First-principles data

[LAK on r2SCAN geometries] InGaZnO4 in the amorphous phase, Zn atom (bonded to 4 O; 3.18 Å from the defect) at an O vacancy holding two H (charge 0; as two H on metals; the missing O was bonded to 3 In and 1 Ga; nearest metals Ga at 1.7 Å, In at 2.1 Å, In at 2.3 Å, In at 2.6 Å and Zn at 3.4 Å) (remark: such values missed their lab check; a learned potential made the glass): ⁶⁷Zn quadrupole coupling C_Q (eQV_zz/h) = -15.8 MHz
[CCSD(T)//ωB97X-D3(BJ)] gas-phase dissociation InHMeCl → InHCl + CH3 (remark: not checked against measurements): energy required to break the bond at T = 0 K = 2.71 eV
[a collision-limit estimate on r2SCAN-D4//PBE0-D3(BJ)] gas-phase reaction Si(CF3)(NMe2)3 → Si(CF3)(NMe2)2 + NMe2 (remark: not checked against measurements): log₁₀ of the upper-bound high-pressure-limit rate coefficient in s⁻¹ at 200 °C = -21.0, log₁₀ of the upper-bound high-pressure-limit rate coefficient in s⁻¹ at 300 °C = -13.8, log₁₀ of the upper-bound high-pressure-limit rate coefficient in s⁻¹ at 400 °C = -8.8
[r²SCAN] amorphous indium gallium oxide with an atomic In:Ga ratio of 1:2, In atom (neighbours O at 2.12, 2.16, 2.16, 2.17, 2.24 and 2.29 Å; nearest metal Ga at 3.16 Å; 5.08 Å from the defect) at an O vacancy (charge +1; the missing O was bonded to 2 In and 2 Ga; nearest metals Ga at 1.7 Å, In at 2.0 Å, In at 2.4 Å, Ga at 2.5 Å and Ga at 3.4 Å) (remark: a learned potential made the glass; this form is never the stable one in HSE06): s-orbital spin population in the atom's PAW sphere = 0.003 electrons, p-projected spin density integrated over the atomic PAW sphere = 0.001 electrons, local d spin magnetization in the PAW sphere = 0.001 electrons
[optB88-vdW//r2SCAN+rVV10] amorphous SiO2 with 4.1 OH per nm², inhibitor layer of (dimethylamino)dimethyl(3,3,3-trifluoropropyl)silane (bound by SiMe2(C2H4CF3)(NMe2) + H* → SiC5H10F3* + C2H7N), 1.45 nm² cell (remark: r2SCAN+rVV10 missed its lab check on layers' densities and losses; one patch of a glass that a learned potential made; the slab has a lower form): reaction energy per newly adsorbed molecule as the surface density rises from 0 to 0.7 molecules/nm² = -1.36 eV, reaction energy per newly adsorbed molecule as the surface density rises from 0.7 to 1.4 molecules/nm² = -1.32 eV, reaction energy per newly adsorbed molecule as the surface density rises from 1.4 to 2.1 molecules/nm² = -1.20 eV, reaction energy per newly adsorbed molecule as the surface density rises from 2.1 to 2.8 molecules/nm² = -0.77 eV
[RPBE//rev-vdW-DF2] H(ads) on Rh(211) with an existing NH coverage of 9.4 nm⁻², slab cell with a surface area of 1.07 nm² (remark: the same calculation in rev-vdW-DF2 missed its lab check on clean surfaces): reaction energy of formation from gaseous H2 = -0.17 eV, coverage-induced change in adsorption energy from the clean surface (positive if weaker) = 0.26 eV
[transition-state theory on optB88-vdW//r2SCAN+rVV10 (no better than guessing on published processes)] TiN(111), with a full layer of O in the places of the next N, and H on one O in three versus amorphous Si3N4 with 4.3 NH2 and 4.3 NH per nm², initial uptake of MoF6 with no inhibitor, precursor partial pressure 10 Pa (remark: r2SCAN+rVV10 missed its lab check on sticking probabilities; first steps on ideal surfaces, not a film's selectivity; one patch of a glass that a learned potential made; the limits are for a further step that takes 1 s or no time; the slab has a lower form; this approach missed its lab check on selectivity): lower limit of log10(uptake rate on oxidized TiN / uptake rate on Si3N4) at 550 °C = 0.5, log10 of the oxidized-TiN/Si3N4 uptake rate ratio, upper limit, at 550 °C = 1.5
[GGA-PBEsol] LuNiGa4 in #63, geometry optimized at the r²SCAN level, axis convention a < c < b: a-axis ρ₀λ figure of merit in the constant-mean-free-path approximation = 12.1 ×10⁻¹⁶ Ω m², ρ₀λ product along b (constant mean free path approximation) = 25.2 ×10⁻¹⁶ Ω m², ρ₀λ product along c (constant mean free path approximation) = 14.8 ×10⁻¹⁶ Ω m², ρλ product (constant mean free path, from the direction-averaged conductivity) = 15.8 ×10⁻¹⁶ Ω m²
[PBEsol ΔSCF on HSE06 geometries] SiO2 on (11-20)-oriented SiC (4H polytype), mean line of the regular Si atoms inside the 4H-SiC in a stack (remark: one small model of the interface): EB(Si 2p) relative to E_VBM(4H-SiC), calibrated to one measured peak = 99.81 eV
[GGA-PBEsol] Bi_5 on clean tetragonal W2N(001) (β-Mo2N structure), energetically preferred 3D or upright adsorption geometry (remark: the surface is metastable, as it has a lower form): minimum Bi–Bi distance within the cluster = 2.99 Å, shortest adsorbate–N(surface) distance = 2.67 Å, cluster charge by Bader (QTAIM) partitioning = -0.16 e, net Hirshfeld spin moment of the cluster = 0.0 μ_B, cluster adhesion energy referenced to the unrelaxed gas-phase cluster in its supported shape (positive means bound) = 9.18 eV
[GGA-PBEsol] polar orthorhombic (Pca21) Hf0.5Zr0.5O2 with Sm on 6.25% of the cation sites and compensating vacancies on 1.56% of the O sites, stress-free, single Hf15Zr15Sm2O63 special quasirandom structure, collective polarization reversal through the Pbcm intermediate with oxygen crossing the cation planes (remark: not checked against measurements): transition-state energy for polarization switching, relative to the initial polar state = 141.9 meV per formula unit, energy of the switched state relative to the initial state, with the dopant sites unchanged = 4.0 meV per formula unit, spontaneous polarization Ps (half the switched charge along c) = 66.0 μC cm⁻²
[PBE0-D3(BJ)] gas-phase reaction Nb(NtBu)(NEt2)3 + H2 → Nb(NtBu)H(NEt2)2 + HNEt2 (remark: not checked against measurements): one-step barrier height in enthalpy at 298 K with respect to the free reactants = 101.4 kJ/mol, Eyring activation entropy of one step at 298 K and 1 bar, with separated reactants as reference = -133 J/(mol K)
[r2SCAN+rVV10] TiCl4 adsorbed on amorphous Ta2O5 with 4.7 OH per nm², coverage 0.79 per nm², intact (remark: distant slab atoms move, so it may depend on the cell's size; one small patch, and a learned potential made the glass; the surface is metastable, as it has a lower form): E_def,surf = 2.14 eV, adsorbate distortion energy = 2.28 eV, interaction energy of the deformed adsorbate and surface = -5.92 eV, nonlocal dispersion component of E_ads = -0.56 eV, adsorption ΔZPE = 0.03 eV, highest-frequency harmonic mode of the adsorbate = 446 cm-1
[HSE06 ΔSCF on r2SCAN+rVV10 geometries] silicon (100) surface (2×1) whose dimers each carry one hydrogen atom and one OH group, with all the groups on the same side of the row, Cl atom (bonded to Hf; one of 4 alike) of intact adsorbed HfCl4, at a coverage of 0.85/nm² (remark: its lab check passed, but had no case like this): Cl 2p3/2 core-electron binding energy (CEBE) from the adsorbate-free substrate's vacuum level on a scale anchored to one measured line = 202.97 eV
[detailed balance with unit sticking on rev-vdW-DF2] CH3CCH adsorbed on Ru/Si-terminated CsCl-type RuSi(110) (remark: this method missed its lab check on binding energies): base-10 logarithm of the desorption rate constant in s⁻¹ at 200 °C = -0.7, base-10 logarithm of the desorption rate constant in s⁻¹ at 300 °C = 2.5, base-10 logarithm of the desorption rate constant in s⁻¹ at 400 °C = 4.7
[RPBE//rev-vdW-DF2] reaction Sc(Me-amd)Cp2* + H* → Sc(Me-amd)(Cp)* + CpH* on Al/Sc-terminated Al3Sc(111), Me-amd: N,N'-dimethylacetamidinate (remark: this method puts whole depositions too far uphill): reaction energy E_rxn, non-interacting separate adsorbates = 0.33 eV
[HSE06-D3(BJ)//r2SCAN+rVV10] YF3(010), reaction YH* + F* + SiH4(g) → YH2* + SiH3F(g) at a top Y atom (originally bonded to 8 F), 1.66 nm² cell (remark: not checked against measurements): ligand uptake energy (negative = exothermic) = 1.07 eV
[RPBE//rev-vdW-DF2] CH3CH2CH2C adsorbed on the Pt (111) facet (remark: the same calculation in rev-vdW-DF2 missed its lab check): ΔEf [CH4(g)/H2(g) reference] = 3.18 eV
[rev-vdW-DF2] Ge in place of one Ru atom in the top plane of the Ru(0001) surface: vertical offset of Ge above the highest atoms of the clean substrate = 0.14 Å, Ge displacement from the ideal lattice site = 0.14 Å, distance from the germanium atom to its nearest ruthenium neighbor = 2.72 Å, Bader charge of the germanium atom = 0.05 e, maximum atomic displacement d_max in the host = 0.06 Å
[r2SCAN+rVV10 on rescaled PBEsol geometries] tantalum (Ta) in #229, (210) slab, miscut from (110), without reconstruction (remark: not checked against measurements): electron work function = 4.2 eV [measured: Ta (Im-3m): work function = 4.12 eV (mean of several measurements)]
[RPBE + a wind-force scattering model] molybdenum (Mo) in #229, vacancy-mediated jump of one Mn solute atom into an adjacent vacant Mo site, d = 2.73 Å, Δ(x, y, z) = (0.5, 0.5, 0.5) in fractional coordinates (remark: the same calculation in r2SCAN missed its lab check; the functionals differ widely; its sign is often wrong in transition metals): electromigration wind-force coefficient K, Z*_wind × ρ, with j parallel to the jump vector (negative = force in the direction of electron flow) = -48 μΩ·cm
[r²SCAN] amorphous InGaZnO_x (In/Ga/Zn molar ratio 4/1/1), In atom (bonded to 6 O; 3.63 Å from the defect) at interstitial H (charge +1; as a hydroxyl; nearest metals In at 2.6 Å, In at 2.6 Å, In at 2.7 Å, In at 3.2 Å and In at 3.5 Å) (remark: not checked against measurements; a learned potential made the glass; the structure isn't a minimum in HSE06; without the cell's charged background, about 0.2 eV higher per unit of positive charge; with the core hole its sign may differ): initial-state ΔBE(In 1s) vs. the In mean in the defect-free film = 0.23 eV, initial-state contribution to the In 1s binding energy shift, referenced to the same atom with no defect present = 0.08 eV
[RPBE on rescaled r2SCAN geometries] molybdenum disilicide (MoSi2) in #139, unsupported (101) film with a thickness of 0.59 nm, made, atomic layers: 6, termination: Si on Mo (both surfaces), as-cut outer layer spacing: 0.99 Å, adsorbate: Cl (ordered, top surface), coverage: 7.4 atoms/nm² (remark: not checked against measurements; the adsorbed atoms are so close that they probably repel and overlap): adsorption energy per Cl atom relative to ½ Cl2 (negative = bound, no ZPE) = -1.99 eV
[HSE06 + Boltzmann transport with a constant relaxation time] LuAgPb in #189, r2SCAN-relaxed structure (remark: the same calculation in r2SCAN missed its lab check on Hall coefficients for a constant mean free path; so anisotropic that a polycrystal's value can lie far from the mean): initial slope dρ_H/dB of the ordinary Hall resistivity for B ∥ a at 295 K (negative if electron-like) = -36.7 ×10⁻¹⁰ m³/C, weak-field ordinary Hall constant at 295 K for a c-axis field (positive if hole-like) = 213 ×10⁻¹⁰ m³/C, 295 K ordinary Hall coeff. (low field, avg. over directions, − for electrons, + for holes) = 46.5 ×10⁻¹⁰ m³/C